First-principles data

We ran r2SCAN + SOC on n-type carriers in stannite Cu2ZnGeTe4 (remark: The undoped crystal's own electrons and holes change the coefficient by 10 μV/K or more up to 10²⁰ per cm³ at 300 K, up to 10²⁰ at 600 K and up to 10²⁰ at 900 K, and the second set's often at heavier doping and lower temperature too. Those values hang on the overlap, and on giving electrons and holes the same relaxation time. r2SCAN can close a real gap. HSE06 gives these bands a gap of 0.22 eV) and found that its Seebeck coefficient (1e+18 cm⁻³ doping, 900 K) is -3 μV K⁻¹, its Seebeck coefficient (1e+19 cm⁻³ doping, 900 K) is -7 μV K⁻¹, its Seebeck coefficient (1e+20 cm⁻³ doping, 900 K) is -39 μV K⁻¹ and its Seebeck coefficient (1e+21 cm⁻³ doping, 900 K) is -70 μV K⁻¹. We ran r2SCAN + SOC on p-type transport in Mg2Sn3O8 [P63mc, no. 186] (remark: The holes are so heavy that they may hop rather than move in bands, which the calculation assumes) and found that its Seebeck coefficient (1e+18 cm⁻³ doping, 900 K) is 885 μV K⁻¹, its Seebeck coefficient (1e+19 cm⁻³ doping, 900 K) is 687 μV K⁻¹, its Seebeck coefficient (1e+20 cm⁻³ doping, 900 K) is 489 μV K⁻¹ and its Seebeck coefficient (1e+21 cm⁻³ doping, 900 K) is 291 μV K⁻¹. When p-type transport in o-MgB12C2 is calculated with r2SCAN + SOC, the Seebeck coefficient (1e+18 cm⁻³ doping, 900 K) is 752 μV K⁻¹, the Seebeck coefficient (1e+19 cm⁻³ doping, 900 K) is 554 μV K⁻¹, the Seebeck coefficient (1e+20 cm⁻³ doping, 900 K) is 361 μV K⁻¹ and the Seebeck coefficient (1e+21 cm⁻³ doping, 900 K) is 195 μV K⁻¹. We ran HSE06 + SOC on electrons in Sr2AlSiP [P21/m] and found that its Seebeck coefficient (1e+18 cm⁻³ doping, 900 K) is -111 μV K⁻¹, its Seebeck coefficient (1e+19 cm⁻³ doping, 900 K) is -450 μV K⁻¹, its Seebeck coefficient (1e+20 cm⁻³ doping, 900 K) is -283 μV K⁻¹ and its Seebeck coefficient (1e+21 cm⁻³ doping, 900 K) is -104 μV K⁻¹. When p-type transport in bütschliite K2Ca(CO3)2 is calculated with HSE06 + SOC, the Seebeck coefficient (1e+18 cm⁻³ doping, 900 K) is 780 μV K⁻¹, the Seebeck coefficient (1e+19 cm⁻³ doping, 900 K) is 581 μV K⁻¹, the Seebeck coefficient (1e+20 cm⁻³ doping, 900 K) is 384 μV K⁻¹ and the Seebeck coefficient (1e+21 cm⁻³ doping, 900 K) is 193 μV K⁻¹. We ran HSE06 + SOC on p-type transport in KCu3Te2 [C2/m, no. 12] and found that its Seebeck coefficient (1e+18 cm⁻³ doping, 900 K) is 626 μV K⁻¹, its Seebeck coefficient (1e+19 cm⁻³ doping, 900 K) is 429 μV K⁻¹, its Seebeck coefficient (1e+20 cm⁻³ doping, 900 K) is 233 μV K⁻¹ and its Seebeck coefficient (1e+21 cm⁻³ doping, 900 K) is 67 μV K⁻¹. We ran r2SCAN + SOC on p-type transport in Ag2MgSnSe4 [I-42m, no. 121] (remark: The undoped crystal's own electrons and holes change the coefficient by 10 μV/K or more up to 10¹⁸ per cm³ at 600 K and up to 10¹⁹ at 900 K, and the second set's often at heavier doping and lower temperature too. Those values, of which some even have their sign reversed, hang on the gap, and on giving electrons and holes the same relaxation time. r2SCAN usually makes a gap too narrow. HSE06 gives these bands a gap of 0.97 eV) and found that its Seebeck coefficient (1e+18 cm⁻³ doping, 900 K) is -139 μV K⁻¹, its Seebeck coefficient (1e+19 cm⁻³ doping, 900 K) is 269 μV K⁻¹, its Seebeck coefficient (1e+20 cm⁻³ doping, 900 K) is 342 μV K⁻¹ and its Seebeck coefficient (1e+21 cm⁻³ doping, 900 K) is 173 μV K⁻¹. We ran r2SCAN + SOC on p-type transport in Rb2GeSi3O9 [P63/m, no. 176] and found that its Seebeck coefficient (1e+18 cm⁻³ doping, 900 K) is 802 μV K⁻¹, its Seebeck coefficient (1e+19 cm⁻³ doping, 900 K) is 604 μV K⁻¹, its Seebeck coefficient (1e+20 cm⁻³ doping, 900 K) is 406 μV K⁻¹ and its Seebeck coefficient (1e+21 cm⁻³ doping, 900 K) is 208 μV K⁻¹. When p-type transport in Ba2YNbO6 (BYNO) [I4/m, no. 87] is calculated with r2SCAN + SOC, the Seebeck coefficient (1e+18 cm⁻³ doping, 900 K) is 870 μV K⁻¹, the Seebeck coefficient (1e+19 cm⁻³ doping, 900 K) is 671 μV K⁻¹, the Seebeck coefficient (1e+20 cm⁻³ doping, 900 K) is 473 μV K⁻¹ and the Seebeck coefficient (1e+21 cm⁻³ doping, 900 K) is 275 μV K⁻¹. We ran r2SCAN + SOC on p-type transport in Ca3LaP2N [Immm, no. 71] (remark: The undoped crystal's own electrons and holes change the coefficient by 10 μV/K or more up to 10¹⁸ per cm³ at 900 K, and the second set's often at heavier doping and lower temperature too. Those values hang on the gap, and on giving electrons and holes the same relaxation time. r2SCAN usually makes a gap too narrow. HSE06 gives these bands a gap of 1.41 eV) and found that its Seebeck coefficient (1e+18 cm⁻³ doping, 900 K) is 506 μV K⁻¹, its Seebeck coefficient (1e+19 cm⁻³ doping, 900 K) is 490 μV K⁻¹, its Seebeck coefficient (1e+20 cm⁻³ doping, 900 K) is 295 μV K⁻¹ and its Seebeck coefficient (1e+21 cm⁻³ doping, 900 K) is 108 μV K⁻¹. We ran HSE06 + SOC on n-type carriers in ZrSnO4 [Cmmm, no. 65] and found that its Seebeck coefficient (1e+18 cm⁻³ doping, 900 K) is -520 μV K⁻¹, its Seebeck coefficient (1e+19 cm⁻³ doping, 900 K) is -324 μV K⁻¹ and its Seebeck coefficient (1e+20 cm⁻³ doping, 900 K) is -146 μV K⁻¹. We ran r2SCAN + SOC on holes in Ba3In4O9 [R32] and found that its Seebeck coefficient (1e+18 cm⁻³ doping, 900 K) is 840 μV K⁻¹, its Seebeck coefficient (1e+19 cm⁻³ doping, 900 K) is 642 μV K⁻¹, its Seebeck coefficient (1e+20 cm⁻³ doping, 900 K) is 444 μV K⁻¹ and its Seebeck coefficient (1e+21 cm⁻³ doping, 900 K) is 245 μV K⁻¹. When electrons in CsCdBr3 [P63/mmc] is calculated with HSE06 + SOC, the Seebeck coefficient (1e+18 cm⁻³ doping, 900 K) is -502 μV K⁻¹, the Seebeck coefficient (1e+19 cm⁻³ doping, 900 K) is -306 μV K⁻¹ and the Seebeck coefficient (1e+20 cm⁻³ doping, 900 K) is -137 μV K⁻¹. When holes in Sr2CaAs2 [Ibam] is calculated with r2SCAN + SOC, the Seebeck coefficient (1e+18 cm⁻³ doping, 900 K) is 675 μV K⁻¹, the Seebeck coefficient (1e+19 cm⁻³ doping, 900 K) is 478 μV K⁻¹, the Seebeck coefficient (1e+20 cm⁻³ doping, 900 K) is 287 μV K⁻¹ and the Seebeck coefficient (1e+21 cm⁻³ doping, 900 K) is 125 μV K⁻¹. We ran r2SCAN + SOC on n-type carriers in ZrTi2Pt4Sb4 [I-42m, no. 121] (remark: The undoped crystal's own electrons and holes change the coefficient by 10 μV/K or more up to 10¹⁹ per cm³ at 900 K, and the second set's often at heavier doping and lower temperature too. Those values hang on the gap, and on giving electrons and holes the same relaxation time. HSE06 gives these bands a gap of 1.40 eV) and found that its Seebeck coefficient (1e+18 cm⁻³ doping, 900 K) is -242 μV K⁻¹, its Seebeck coefficient (1e+19 cm⁻³ doping, 900 K) is -502 μV K⁻¹, its Seebeck coefficient (1e+20 cm⁻³ doping, 900 K) is -327 μV K⁻¹ and its Seebeck coefficient (1e+21 cm⁻³ doping, 900 K) is -158 μV K⁻¹. When electrons in Mg2Te3O8 [C2/c] is calculated with HSE06 + SOC, the Seebeck coefficient (1e+18 cm⁻³ doping, 900 K) is -772 μV K⁻¹, the Seebeck coefficient (1e+19 cm⁻³ doping, 900 K) is -574 μV K⁻¹, the Seebeck coefficient (1e+20 cm⁻³ doping, 900 K) is -375 μV K⁻¹ and the Seebeck coefficient (1e+21 cm⁻³ doping, 900 K) is -175 μV K⁻¹.